{"compound": "AuAl2", "space_group": "#225", "system": "solute Zn atoms, Δμi ≤ 0 and vacancy E_f ≥ 0 as the only bounds on the rich limits, no limits from other compounds", "method": "optB86b-vdW on r²SCAN geometries", "remark": "the same calculation in r2SCAN missed its lab check", "equilibrium Ea for Al-vacancy-assisted diffusion from the ground-state site, Au-rich [eV]": 1.99, "activation energy for Al-vacancy-mediated diffusion at equilibrium under Al-rich conditions, referenced to the most stable site [eV]": 2.97}
{"compound": "In-Ga-Zn oxide (amorphous, 1:3:6 metal atomic ratio)", "system": "O atom (bonded to 2 Ga and 1 Zn; 3.06 Å from the defect) at an O vacancy (charge +2; the missing O was bonded to 1 Ga and 2 Zn; nearest metals Zn at 1.8 Å, Ga at 2.4 Å, Zn at 2.5 Å, Zn at 2.7 Å and Ga at 2.8 Å)", "method": "DFT-r2SCAN", "remark": "not checked against measurements; a learned potential made the glass; includes a lasting rearrangement of the glass; without the cell's charged background, about 0.2 eV higher per unit of positive charge; with the core hole its sign may differ", "initial-state oxygen 1s core-electron binding energy minus its mean value in the film without defects [eV]": 0.12, "change in the atom's initial-state O 1s binding energy on introducing the defect [eV]": -0.04}